First-principles data

Formula & Space group & Theory & net magnetization [μ_B/atom] \\
\hline
L-Mg$_{2}$NF & - & r2SCAN+rVV10 & 0.00 \\
BaSi$_{2}$ & I4$_{1}$/amd & r2SCAN meta-GGA & 0.00 \\
Zr$_{3}$GaO & Pnma & r2SCAN+rVV10 & 0.00 \\
Cs$_{2}$Bi$_{2}$O$_{5}$ & P1 & r2SCAN meta-GGA & 0.00 \\
LaIr & Cmcm & r2SCAN meta-GGA & 0.00 \\
Al2GeTe & I-42d & HSE06 hybrid DFT & 0.00 \\
Y2FeCrO6 & P21/c & r2SCANh & 0.20 \\
L10 PdHg & - & DFT-LDA & 0.00 \\